orthorhombic HfCrAgS$_{4}$ (space group Imma), (101) facet, half a layer of Cr termination above Ag, from the bulk band edges by HSE06 => electron affinity 3.6 eV